DFT results

O substituting for N (next to 6 Al) in ScAl3N4 [Pm-3m] (25% O) was studied in DFT-PBE (remark: doubtful), where its net spin magnetisation per cell equals 0.114 μB and its maximum atom-resolved spin moment equals 0.025 μB.
Within DFT-r2SCAN, a neutral Cs vacancy in Cs2AgAlCl6 [Fm-3m] (40-atom cell) (remark: doubtful) is found to have a net spin magnetisation per cell of 1 μB.
Within PBE+D3(BJ), a chlorine-for-selenium substitution (ClSe) (site 5 of 7) in ordered SnS0.25Se1.75 [P3m1] (1 in 21) (remark: doubtful) is found to have a net spin magnetisation per cell of 0.263 μB and a maximum atom-resolved spin moment of 0.019 μB.
An indium-for-iron substitution (InFe) in calcite-type FeBO3 (1 in 8) was studied in PBEsol+U, where its net spin magnetisation per cell equals 5 μB and its maximum atom-resolved spin moment equals 4.249 μB.